Relaxed structures from a DFT study of a C vacancy near the interface of SiO2 on 4H-SiC(1-100)

They can include metastable forms and reference structures, such as a clean host or a free molecule. Learned potentials proposed many of the starting structures, and made any amorphous part.

A periodic cell (C159H8O138Si224), relaxed in HSE06:
529
Lattice="12.3112 10.0772 0 -12.3112 10.0772 0 -0.1149 0.7693 25.09" pbc="T T T"
Si -4.682 5.174 0.201
Si 4.529 5.288 0.182
C -4.541 7.079 0.212
C 7.766 7.082 0.2
C -7.695 7.2 0.161
C 4.61 7.202 0.164
H -9.26 10.041 0.183
H 3.036 10.037 0.192
Si -4.687 15.252 0.187
Si 4.536 15.363 0.179
C 1.499 17.272 0.242
Si 1.485 5.302 0.333
C 1.496 7.191 0.257
Si 1.489 15.381 0.314
Si -1.557 5.154 0.373
C -1.564 7.045 0.383
Si -1.557 15.231 0.35
C -1.564 17.124 0.365
Si 3.036 2.795 1.134
C -3.155 4.551 1.146
Si -9.245 7.772 1.133
Si -6.138 7.778 1.066
Si 3.062 7.77 1.144
Si 6.169 7.78 1.059
Si 3.03 12.871 1.134
C -3.157 14.626 1.121
C -6.235 14.662 1.055
C 6.08 14.663 1.065
Si -3.122 2.707 1.24
Si -0.009 2.66 1.17
C -0.005 4.546 1.192
C 3.042 4.688 1.198
Si -3.092 7.764 1.216
Si -0.026 7.767 1.199
Si 9.218 7.768 1.197
C -9.257 9.641 1.206
C -0.071 9.645 1.214
C 3.046 9.638 1.215
C -6.134 9.662 1.179
C -3.112 9.659 1.201
C 6.171 9.664 1.172
C 9.197 9.665 1.188
Si -0.011 12.733 1.168
Si -6.206 12.777 1.153
Si -3.12 12.781 1.237
Si 6.099 12.778 1.152
C -0.002 14.62 1.165
C 3.043 14.765 1.185
Si -0.024 17.848 1.18
C -0.069 19.727 1.2
C 1.537 2.098 2.038
Si -10.803 10.283 2.046
Si -7.709 10.289 2.034
Si 4.596 10.289 2.034
C -7.752 12.188 2.016
C 1.531 12.172 2.044
C 4.553 12.188 2.015
C -1.562 2.092 2.079
Si -4.637 10.275 2.108
Si -1.582 10.271 2.112
Si 1.502 10.28 2.059
Si 7.669 10.278 2.096
Si 10.729 10.276 2.098
C -4.668 12.171 2.083
C -1.562 12.165 2.081
C 7.637 12.174 2.077
Si -6.197 5.227 2.885
Si -3.127 5.222 2.929
Si 6.112 5.226 2.872
C -6.155 7.126 2.865
C 3.057 7.148 2.932
C 6.151 7.127 2.855
Si -3.131 15.3 2.898
Si -0.019 15.288 2.93
Si 3.054 15.338 2.944
C -3.101 17.197 2.943
C -0.019 17.19 2.935
C 3.063 17.226 2.919
Si -0.023 5.211 2.962
Si 3.052 5.261 2.961
C -3.098 7.117 2.964
C -0.022 7.111 2.958
Si -1.565 2.716 3.838
Si 1.52 2.718 3.821
C -4.665 4.605 3.812
C -1.58 4.603 3.826
C 4.595 4.61 3.814
Si -4.641 7.747 3.824
Si -1.559 7.743 3.85
Si 7.666 7.748 3.805
Si -7.701 7.762 3.788
Si 1.515 7.758 3.837
Si 4.608 7.761 3.79
C -10.804 9.647 3.821
C 1.499 9.646 3.838
C 4.597 9.65 3.814
C 7.671 9.636 3.848
C -7.708 9.65 3.813
Si -7.731 12.796 3.807
Si -4.649 12.795 3.841
Si -1.565 12.792 3.838
Si 1.512 12.795 3.826
Si 4.57 12.796 3.806
Si 7.653 12.795 3.835
C -4.666 14.682 3.785
C -1.58 14.678 3.776
C 1.52 14.684 3.823
C 4.587 14.687 3.811
Si -1.559 17.823 3.822
Si 1.52 17.837 3.815
C 1.518 4.608 3.853
C -4.633 9.635 3.864
C -1.571 9.631 3.869
C 10.741 9.634 3.85
Si -0.026 0.2 4.715
C -0.025 2.095 4.709
Si -9.258 10.271 4.7
Si -6.179 10.274 4.717
Si -0.033 10.277 4.739
Si 3.048 10.27 4.708
Si 6.127 10.273 4.711
Si 9.208 10.274 4.728
C -9.26 12.166 4.702
C -6.189 12.167 4.699
C -3.097 12.171 4.737
C -0.036 12.172 4.729
C 3.042 12.167 4.707
C 6.113 12.166 4.694
C 9.204 12.169 4.716
Si -3.098 10.274 4.751
Si -1.572 15.315 5.534
Si -4.652 5.237 5.594
Si -1.572 5.236 5.605
Si 1.51 5.238 5.626
Si 4.6 5.235 5.593
C -7.711 7.132 5.575
C -4.637 7.132 5.601
C -1.563 7.128 5.622
C 1.509 7.135 5.62
C 4.602 7.132 5.577
C 7.669 7.132 5.577
Si -4.652 15.319 5.559
Si 1.511 15.319 5.587
Si 4.584 15.313 5.588
C -1.562 17.206 5.588
C 1.516 17.211 5.593
C -3.106 14.692 6.408
C -0.038 14.692 6.419
Si -3.102 2.712 6.49
Si -0.032 2.713 6.482
C -3.107 4.602 6.485
C -0.04 4.603 6.501
C 3.062 4.603 6.497
Si -9.254 7.749 6.477
Si 3.061 7.749 6.488
Si -6.176 7.753 6.478
Si -3.096 7.762 6.504
Si -0.036 7.762 6.517
Si 6.139 7.752 6.47
Si 9.21 7.767 6.463
C -9.261 9.638 6.478
C -6.173 9.641 6.488
C 3.044 9.639 6.486
C 6.132 9.639 6.481
C 9.216 9.649 6.492
C -3.083 9.662 6.526
C -0.043 9.661 6.52
Si -9.262 12.788 6.472
Si -6.174 12.789 6.467
Si -3.092 12.813 6.513
Si -0.043 12.813 6.504
Si 3.033 12.79 6.476
Si 6.12 12.787 6.46
C -6.168 14.677 6.467
C 3.037 14.681 6.491
C 6.115 14.675 6.465
Si -0.029 17.842 6.474
C -0.028 19.724 6.484
C -7.715 12.16 7.324
C 4.582 12.16 7.325
C 7.662 12.162 7.347
C -1.559 2.092 7.392
C 1.5 2.084 7.352
Si -10.803 10.268 7.369
Si -7.719 10.265 7.354
Si -4.634 10.275 7.382
Si -1.559 10.321 7.448
Si 1.504 10.273 7.385
Si 4.588 10.265 7.354
Si 7.673 10.269 7.365
Si 10.754 10.271 7.389
C -4.635 12.168 7.366
C 1.487 12.168 7.368
C -1.561 12.274 7.506
Si -2.937 15.37 8.139
C -6.172 7.116 8.244
C 6.159 7.116 8.239
Si -6.113 15.304 8.235
Si 6.1 15.303 8.232
Si -0.213 15.365 8.151
C -3.094 17.239 8.234
Si -3.108 5.231 8.263
Si -0.045 5.228 8.283
Si 3.078 5.224 8.281
C -3.101 7.125 8.274
C -0.038 7.122 8.295
C 3.068 7.118 8.272
Si 2.988 15.303 8.274
C -0.04 17.233 8.251
C 3.051 17.194 8.262
Si 1.492 2.696 9.121
C -4.669 4.595 9.091
C 1.502 4.587 9.144
Si -7.696 7.727 9.138
Si 4.631 7.727 9.139
Si 7.684 7.748 9.138
C -10.811 9.629 9.147
C -7.714 9.614 9.117
C -4.628 9.628 9.149
C 4.596 9.614 9.117
C 7.684 9.634 9.135
Si -7.704 12.782 9.076
Si -4.616 12.789 9.134
Si 1.454 12.778 9.136
Si 4.577 12.782 9.076
Si 7.659 12.784 9.114
C -4.503 14.678 9.09
C 1.344 14.67 9.132
Si 1.507 17.818 9.139
Si -1.559 2.711 9.18
C -1.585 4.604 9.208
C 4.656 4.593 9.159
Si -4.64 7.744 9.153
Si -1.582 7.749 9.192
Si 1.517 7.74 9.156
C -1.554 9.641 9.201
C 1.499 9.627 9.161
C 10.759 9.636 9.169
C 4.565 14.67 9.158
Si -1.577 17.823 9.164
Si -1.565 12.868 9.423
C -9.252 12.122 9.899
C 3.036 12.128 9.909
C 6.102 12.145 9.943
Si -9.251 10.224 9.998
Si 3.058 10.225 10.007
Si -6.179 10.261 9.99
Si 6.13 10.262 9.981
Si 9.221 10.269 10.034
C -6.188 12.148 9.95
C 9.194 12.152 10.009
C -0.011 2.092 10.099
Si -3.099 10.258 10.071
Si -0.02 10.257 10.109
C -3.142 12.131 10.091
Si -0.023 20.341 10.076
C 0.008 12.152 10.175
Si -4.67 5.226 10.838
Si 1.485 5.226 10.912
C -7.651 7.101 10.92
C -4.635 7.124 10.935
C 1.52 7.117 10.932
C 4.673 7.103 10.922
C 7.69 7.117 10.916
Si -4.616 15.294 10.853
Si 1.442 15.294 10.91
C -1.595 17.113 10.937
C 1.511 17.183 10.912
Si -1.597 5.248 11.015
Si 4.662 5.209 10.969
C -1.603 7.142 10.996
Si 4.631 15.285 10.97
Si -1.601 15.133 11.113
Si -9.277 12.765 11.598
Si 3.029 12.763 11.612
C 3.039 4.577 11.726
C 6.146 9.665 11.743
Si -6.243 12.738 11.705
Si 6.068 12.741 11.695
C 3.01 14.652 11.725
C -3.197 4.553 11.774
Si -0.03 7.746 11.813
Si 3.118 7.683 11.767
Si -6.143 7.792 11.827
Si 6.187 7.791 11.813
C -9.242 9.554 11.775
C 3.081 9.556 11.787
C -6.179 9.665 11.755
C 9.235 9.662 11.813
Si 9.21 12.752 11.779
C -6.095 14.611 11.834
C 6.199 14.614 11.842
Si -0.041 17.79 11.779
Si 3.102 17.758 11.756
Si -3.121 17.851 11.841
Si -0.014 2.738 11.914
C -0.048 4.636 11.919
Si -3.143 7.804 11.88
C -0.014 9.607 11.9
C -3.095 9.678 11.857
Si -3.123 12.738 11.862
C -3.217 14.615 11.902
C -0.029 19.667 11.863
Si 0.011 12.796 11.988
C -0.013 14.684 12.004
C 1.611 2.03 12.638
Si -7.729 10.267 12.636
Si 4.601 10.267 12.636
Si 7.66 10.31 12.645
C -7.802 12.156 12.576
C 4.52 12.157 12.575
C 7.606 12.181 12.613
C -1.577 2.066 12.697
Si -10.75 10.196 12.67
Si 1.582 10.196 12.699
Si -4.677 10.312 12.681
C 1.634 12.098 12.687
C -4.735 12.174 12.671
Si -1.549 10.266 12.809
Si 10.763 10.268 12.776
C -1.573 12.138 12.752
O -3.624 4.926 13.127
O 3.284 6.909 13.218
O -3.672 14.994 13.232
O 3.274 16.989 13.208
O -0.08 7.082 13.31
O -0.076 17.163 13.293
Si 2.984 5.32 13.431
O 6.403 7.488 13.438
Si 2.982 15.401 13.436
O -5.933 7.488 13.455
O -3.349 7.542 13.508
Si -5.218 14.499 13.534
Si 7.148 14.503 13.504
O -3.322 17.617 13.475
Si 0.076 5.488 13.608
H -1.645 2.452 13.723
Si 0.099 15.582 13.651
H -1.637 12.513 13.783
O 2.117 2.494 13.923
O -5.077 12.885 13.895
O 7.314 12.89 13.853
H -7.694 9.816 14.042
H 4.645 9.818 14.042
O 2.15 12.575 13.959
Si -8.557 12.837 14.112
Si 3.788 12.844 14.117
O 1.56 5.231 14.173
O -10.584 9.695 14.202
O -4.716 9.702 14.192
O 1.745 9.677 14.223
O 7.631 9.706 14.159
O 1.583 15.335 14.227
O 3.982 4.383 14.308
Si -4.662 8.077 14.334
Si 7.678 8.08 14.306
O 4.012 14.472 14.291
O -1.486 9.798 14.379
O 10.822 9.818 14.354
O -5.679 5.093 14.845
O -0.922 5.073 14.806
O -5.782 15.181 14.845
O -0.909 15.188 14.844
O -8.113 12.162 15.484
O 4.241 12.165 15.483
Si 1.776 8.982 15.676
O 2.795 17.81 15.739
Si 1.764 19.068 15.652
O 2.808 7.725 15.761
O -4.649 7.811 15.929
O 7.667 7.815 15.901
Si -1.115 9.401 15.909
Si -1.125 19.485 15.884
O 0.249 8.52 15.981
O 0.238 18.601 15.952
Si -0.969 4.673 16.372
O -7.228 6.404 16.446
Si -0.949 14.762 16.401
Si -6.211 15.221 16.393
Si 6.116 15.232 16.37
O -1.291 3.09 16.457
O 5.089 6.403 16.525
O -1.27 13.177 16.466
O -2.345 8.67 16.624
O -2.351 18.747 16.602
O -10.02 10.09 16.731
O 2.303 10.09 16.747
Si -8.319 7.517 16.823
O -0.793 10.696 16.799
O 11.51 10.692 16.79
Si 3.991 7.518 16.862
Si -8.113 12.906 16.921
Si 4.221 12.908 16.92
O -6.828 13.854 16.995
O 5.498 13.866 16.974
O 2.954 3.842 17.107
O 0.456 4.917 17.137
O -2.171 5.444 17.105
O -7.682 9.014 17.08
O 4.634 9.014 17.115
O 2.969 13.911 17.104
O -2.143 15.528 17.148
O -4.868 5.266 17.23
Si -3.801 8.345 17.243
Si 8.503 8.345 17.223
O 0.479 14.996 17.16
O -4.837 15.302 17.181
Si -0.615 2.027 17.47
Si -0.603 12.108 17.479
O 0.933 2.414 17.717
Si -8.717 10.136 17.704
Si 3.602 10.144 17.725
O 0.946 12.488 17.73
Si 1.532 3.914 17.845
O -8.128 11.631 17.923
O 4.202 11.637 17.926
Si 1.553 13.985 17.854
Si -3.51 5.526 18.008
O -4.529 9.629 17.969
O 7.781 9.63 17.955
Si -3.511 15.598 18.004
O 3.238 7.113 18.241
O 3.269 17.172 18.214
O -3.639 7.131 18.34
O -3.668 17.205 18.318
O -1.276 2.137 18.931
O -1.272 12.218 18.936
O -3.444 4.36 19.149
O -9.119 9.586 19.174
O 3.188 9.608 19.197
O -3.462 14.441 19.153
O 1.8 4.324 19.381
O 1.828 14.392 19.39
Si -8.973 8.012 19.549
Si -4.301 10.202 19.505
Si 8.012 10.2 19.493
Si 3.326 8.032 19.573
O -2.731 9.793 19.643
O 9.582 9.786 19.628
O -4.434 11.861 19.789
O 7.882 11.861 19.78
O -7.499 7.771 20.153
O 4.804 7.783 20.161
Si -3.772 13.328 20.32
Si 8.545 13.326 20.316
O -0.62 8.177 20.375
O -0.616 18.245 20.361
Si -1.039 2.168 20.531
O 2.076 7.639 20.488
O -5.309 9.314 20.469
O 7.003 9.317 20.462
Si -1.038 12.252 20.538
O 2.083 17.697 20.457
Si -1.644 19.457 20.75
Si -1.647 9.387 20.765
Si 1.199 4.346 20.879
Si 1.212 14.418 20.882
O 0.183 3.097 21.02
O 11.524 10.728 21.048
O 0.188 13.176 21.022
O -2.417 2.796 21.091
O 0.398 5.752 21.061
Si 0.609 7.359 21.088
Si -6.209 8.07 21.072
Si 6.1 8.078 21.072
O -0.791 10.737 21.061
O -2.418 12.883 21.091
O 0.409 15.824 21.059
Si 0.619 17.432 21.072
O 6.919 6.685 21.248
O -5.387 6.681 21.258
O -4.542 14.263 21.44
O 7.78 14.265 21.439
O 2.422 4.153 21.958
O -2.637 8.982 21.967
O 9.674 8.979 21.95
O 2.436 14.219 21.958
Si -4.516 5.651 22.173
Si -4.526 15.73 22.165
O -3.08 6.434 22.364
O -3.087 16.51 22.355
O -6.828 8.36 22.529
O 5.485 8.366 22.532
O 0.625 7.9 22.597
O 0.64 17.987 22.576
Si -2.941 7.895 23.087
O -9.369 8.994 23.134
O 2.935 8.983 23.137
Si -2.944 17.973 23.073
Si 2.737 4.519 23.504
Si 2.749 14.591 23.501
Si -7.831 8.944 23.625
Si 4.474 8.944 23.626
O -4.995 5.474 23.727
Si 1.407 8.799 23.665
O -11.548 10.314 23.695
O 0.765 10.307 23.707
O -5.01 15.556 23.715
Si 1.412 18.885 23.652
O 4.084 5.432 23.764
O -7.332 10.504 23.758
O 4.968 10.506 23.756
O 4.102 15.497 23.763
O 1.455 5.428 23.927
O -4.311 8.242 23.929
O 7.998 8.247 23.916
O -1.815 10.949 23.918
O -4.657 10.981 23.884
O 7.647 10.992 23.878
O 10.494 10.962 23.908
O 1.471 15.513 23.907
H -1.62 15.588 24.029
H -1.621 5.507 24.053
O -1.669 8.119 24.069
O -1.668 18.199 24.051
Si -0.327 1.05 24.576
O 2.863 3.276 24.579
Si -0.327 11.118 24.587
Si -6.13 11.202 24.577
Si 6.172 11.207 24.571
Si -3.236 11.288 24.626
Si 9.071 11.299 24.616
O 2.857 13.349 24.58
O -0.089 2.666 24.781
O -0.089 12.734 24.783
O -6.342 12.809 24.767
O 5.958 12.813 24.764
O -3.226 12.908 24.83
O 9.082 12.918 24.829
